When gas-phase silyl group transfer between TiCl₄ and SiH₂Cl₂ producing Ti(SiHCl₂)Cl₃ and HCl is calculated with transition-state theory with Eckart tunneling on PBE0-D3(BJ)//ωB97X-D3(BJ) (remark: not checked against measurements), the log10 of the rate constant in cm³ molecule⁻¹ s⁻¹ (100 °C, high-pressure limit) is -38.3, the log10 of the rate constant in cm³ molecule⁻¹ s⁻¹ (200 °C, high-pressure limit) is -33.2, the log10 of the rate constant in cm³ molecule⁻¹ s⁻¹ (300 °C, high-pressure limit) is -29.8 and the log10 of the rate constant in cm³ molecule⁻¹ s⁻¹ (400 °C, high-pressure limit) is -27.4.
We ran PBEsol with a finer k-mesh on r²SCAN+rVV10 geometries on a wurtzite-type GaN(0001) layer contacted on both sides by grounded NiAl(110) electrodes (tFE = 8 cation layers, NiAl (CsCl type) strained to match the FE, single domain, abrupt metal/FE interfaces) (remark: the same calculation in HSE06 missed its lab check; a band edge is near the Fermi level in r2SCAN+rVV10, so carriers may spill into the film; in GaN, electron barriers came out too high and hole barriers too low) and found that its electron barrier (interface that the polarization points away from) is 0.16 eV, its electron barrier (interface that the polarization points toward) is 0.88 eV, its hole barrier (interface that the polarization points away from) is 1.75 eV and its hole barrier (interface that the polarization points toward) is 1.02 eV.
We ran r2SCAN on an In atom (bonded to 5 O at 2.04 to 2.28 Å) in amorphous InGaZnO4 of low density (5.24 g/cm³) (defect-free, quenched sample 2) (remark: such values missed their lab check, which had only other elements; a learned potential made the glass) and found that its quadrupole coupling C_Q of ¹¹⁵In is 152 MHz and its field-gradient asymmetry η is 0.72.
We ran ωB97X-D3(BJ) on gaseous InCl2(Me-amd)⁺ (doublet, cation of: dichloro(N,N'-dimethylacetamidinato)indium) and found that its Hirshfeld charge on the In atom is 0.68 e, its Hirshfeld charge on each Cl atom is -0.18 e, its Hirshfeld charge on the N,N'-dimethylacetamidinato ligand is 0.68 e, its Hirshfeld spin population on the In atom is 0.01, its Hirshfeld spin population on each Cl atom is 0.00 and its Hirshfeld spin population on the N,N'-dimethylacetamidinato ligand is 0.99.
We ran HSE06 on r²SCAN geometries on an O atom (neighbours Ga at 1.90 Å (which has 4 O), Ga at 1.90 Å (3 O), Ga at 2.01 Å (5 O); 2.61 Å from the defect) at an O vacancy (charge +1; the missing O was bonded to 1 Ga and 2 Zn; nearest metals Ga at 1.9 Å, Zn at 2.3 Å, Zn at 2.5 Å, Ga at 3.3 Å and Ga at 3.5 Å) in a-Ga-Zn-O (cation ratio Ga:Zn = 5:1) (remark: not checked against measurements; a learned potential made the glass; this form is never the stable one in HSE06) and found that its isotropic ¹⁷O hyperfine coupling is -72.5 MHz, its principal ¹⁷O hyperfine value (smallest in size) is -60.6 MHz, its principal ¹⁷O hyperfine value (middle in size) is -61.0 MHz and its principal ¹⁷O hyperfine value (largest in size) is -95.9 MHz.
We ran PBEsol on the band of the symmetric In-C stretch of CH3 bonded to In (one mode per cell) at the reacting site after the step O-H* + InMe3 → O-InMe2* + CH4 on hydroxylated α-cristobalite SiO₂(101) (single silanols, 4.9 OH/nm²) (A_cell = 1.6 nm²) (remark: not checked against measurements; the product may have lower forms; rough, from few k-points) and found that its infrared intensity (per cell, summed over both in-plane directions) is 0.0 km/mol.
We ran PBEsol on Mg₂Ir₅SiB₂ [P4/mbm, tetragonal] (r2SCAN-relaxed structure) and found that its ballistic conductance per area (across the (001) plane) is 0.369 ×10¹⁵ S/m², its ballistic conductance per area (across the (100) plane) is 0.227 ×10¹⁵ S/m², its ballistic conductance per area (across the (110) plane) is 0.219 ×10¹⁵ S/m², its ballistic conductance per area (across the (101) plane) is 0.360 ×10¹⁵ S/m² and its ballistic conductance per area (across the (111) plane) is 0.353 ×10¹⁵ S/m².
We ran PBEsol on W_3 cluster adsorbed on Al(111) (lowest-energy geometry found, no chemical reaction with the support) (remark: the same calculation in r2SCAN+rVV10 missed its lab check) and found that its binding energy per atom against isolated adatoms (positive if bound) is 1.79 eV, its energy per atom relative to the bulk metal is 2.69 eV and its binding energy per atom against free atoms (positive if bound) is 6.45 eV.
When the gas-phase dissociative ionization e⁻ + Ti(iPr)Cl3 → Ti(iPr)Cl2⁺ + Cl + 2 e⁻ is calculated with PBE0-D3(BJ)//ωB97X-D3(BJ) (remark: not checked against measurements), the thermochemical threshold energy at 0 K is 11.63 eV.
When the reaction Mo((CH3)3CN)2(N(CH3)2)2* → Mo((CH3)3CN)2(N(CH3)2)* + N(CH3)2* on Mo(110) precovered with 24.0 B per nm² (lateral cell area: 1.75 nm²) is calculated with harmonic transition-state theory on rev-vdW-DF2 (remark: this method missed its lab check on clean surfaces' barriers; the search may have missed a lower arrangement of the layer; may be too fast, as any rise to the separated fragments isn't counted), the log10 of the forward rate constant in s⁻¹ (200 °C) is 8.6, the log10 of the forward rate constant in s⁻¹ (300 °C) is 9.4, the log10 of the forward rate constant in s⁻¹ (400 °C) is 9.9 and the log10 of the reaction probability per collision from the gas (300 °C) is 0.0.
We ran r2SCAN on an O atom (bonded to 2 In and 2 Zn; 3.12 Å from the defect) at interstitial H (charge -1; as H on metal; nearest metals In at 1.8 Å, Ga at 1.9 Å, Zn at 3.3 Å, In at 3.4 Å and In at 3.4 Å) in amorphous In-Ga-Zn oxide (In:Ga:Zn = 2:2:1) (remark: such values missed their lab check; a learned potential made the glass; usually not the lowest form at this charge; includes a lasting rearrangement of the glass) and found that its quadrupole coupling C_Q of ¹⁷O is 2.28 MHz and its field-gradient asymmetry η is 0.78.
When a Cl atom (in Cl2Hf; bonded to Hf, and to Al of the surface; one of 2 alike) of the adsorbed product of the step HfCl3* → HfCl2* + Cl* (earlier: HfCl4 dissociates at its bond to Cl) on bare, unpassivated (0001) surface of the α polymorph of Al₂O₃ (coverage 0.73 × 10¹⁴ cm⁻²) is calculated with r²SCAN ΔSCF on r²SCAN+rVV10 geometries (remark: not checked against measurements; the product may have lower forms), the core-level Cl 2p3/2 binding-energy shift (relative to Cl bonded to Hf in gaseous HfCl4) is -1.00 eV, the initial-state part of the Cl 2p3/2 shift (relative to Cl bonded to Hf in gaseous HfCl4) is -0.20 eV and the final-state (screening) part of the Cl 2p3/2 shift (relative to Cl bonded to Hf in gaseous HfCl4) is -0.80 eV.
When a two-atom system of uncharged Al and K in free space (lowest state found, E(AB) − E(A) − E(B)) is calculated with scalar-relativistic MP2 (remark: not checked against measurements), the interaction energy (0.125 Å apart) is 12269.4 eV, the interaction energy (0.15 Å apart) is 8949.5 eV, the interaction energy (0.2 Å apart) is 5162.5 eV, the interaction energy (0.25 Å apart) is 3243.1 eV, the interaction energy (0.3 Å apart) is 2197.7 eV and the interaction energy (0.35 Å apart) is 1588.6 eV.
When a C atom (bonded to 3 H and C) of intact adsorbed HNEtMe on bare NiSi(010), in the setting Pnma, whose b is the shortest axis (coverage 0.89 per nm²) is calculated with r²SCAN+rVV10 (remark: the thin slab distorts; the surface is metastable, as it has a lower form), the bond length C-H is 1.09 Å, the bond length C-C is 1.51 Å and the height above the adsorbate-free surface's top heavy atom is 3.7 Å.
We ran optB88-vdW//rev-vdW-DF2 on CH₃N(CH₂)CH₃ dissociation into N(CH₃)₂ and CH₂ on the Al-terminated (110) surface of γ-TiAl (remark: not checked against measurements) and found that its reaction energy (each species adsorbed separately) is -0.74 eV.
We ran ωB97M-V//ωB97X-D3(BJ) on the capture of a free electron by vapor-phase CuF(NH₂) with dissociation to CuF⁻ + NH₂ (remark: not checked against measurements; the double hybrid and the other functionals disagree) and found that its thermochemical threshold energy at 0 K is 1.38 eV.